MoCoNi₂O₆ (Pna2₁, no. 33); r2SCAN+U; volumetric mass density: 5.66 g/cc; ΔE vs. competing phases: 80 meV per atom
Al₂FeGe (Pmma, no. 51); DFT-r2SCAN; volumetric mass density: 4.92 g/cc; ΔE vs. competing phases: 37 meV per atom; crystal binding energy relative to isolated atoms: 4.08 eV/atom; Fermi-level density of states: 0.05 per eV per atom
SnCa₃O₅ (P2₁/c, no. 14), spin-restricted; DFT-r2SCAN; volumetric mass density: 4.38 g/cc; crystal binding energy relative to isolated atoms: 5.41 eV/atom
Fe₃(PO₄)(OH)₆·3H₂O (C2/m, no. 12); r2SCAN+U+rVV10; volumetric mass density: 2.75 g/cc; ΔE vs. competing phases: 37 meV per atom
Zn₂Mn (I4/mmm, no. 139); DFT-r2SCAN; volumetric mass density: 7.23 g/cc; ΔE vs. competing phases: 27 meV per atom; crystal binding energy relative to isolated atoms: 2.13 eV/atom; Fermi-level density of states: 0.36 per eV per atom
SbBS3 (P213), no spin; r2SCAN+rVV10; volumetric mass density: 2.78 g/cc; crystal binding energy relative to isolated atoms: 4.05 eV/atom
KCs₅AsI₃ (P2₁/c, no. 14); DFT-r2SCAN; volumetric mass density: 3.76 g/cc; ΔE vs. competing phases: 26 meV per atom; crystal binding energy relative to isolated atoms: 2.31 eV/atom
InGe₂ (Cmcm, no. 63); DFT-r2SCAN; volumetric mass density: 5.96 g/cc; crystal binding energy relative to isolated atoms: 3.37 eV/atom; Fermi-level density of states: 0.18 per eV per atom
CrSeBr (P3̄m1, no. 164); r2SCAN+rVV10; volumetric mass density: 5.08 g/cc; ΔE vs. competing phases: -8 meV per atom; crystal binding energy relative to isolated atoms: 3.59 eV/atom
Al₄Cd₇CaAs₄S₈ (R3m, no. 160); r2SCAN+rVV10; volumetric mass density: 4.22 g/cc; ΔE vs. competing phases: 38 meV per atom; crystal binding energy relative to isolated atoms: 3.48 eV/atom
NbBiSb₂Te₆ (P312, no. 149); r2SCAN+rVV10; volumetric mass density: 6.83 g/cc; ΔE vs. competing phases: 56 meV per atom; crystal binding energy relative to isolated atoms: 3.23 eV/atom; Fermi-level density of states: 0.10 per eV per atom
Li3Be2(PO4)F4 (I-4); DFT-r2SCAN; volumetric mass density: 2.48 g/cc; ΔE vs. competing phases: 43 meV per atom; crystal binding energy relative to isolated atoms: 5.16 eV/atom